Simulation summary

## methylated amorphous SiO2 with 2.8 Si-CH3/nm² and 1.4 OH/nm² (model of SiOCH), reaction O-H* + AlCl3 → O-AlCl2* + HCl at a full inhibitor layer of (dimethylamino)trimethylsilane (bound by SiMe3(NMe2) + H* → SiC3H9* + C2H7N; 0.7 per nm²), 1.45 nm² supercell
ωB97M-V//r2SCAN+rVV10 results
remark: not checked against measurements; from a constrained structure, not a true saddle; one patch of a glass that a learned potential made; the slab may have a lower form
transition-state energy (relative to the separated reactants): 0.66 eV
activation barrier (from the adsorbed state): 1.92 eV
shift of the transition-state energy by the inhibitor (inhibited less uninhibited surface, each at its best site): 1.23 eV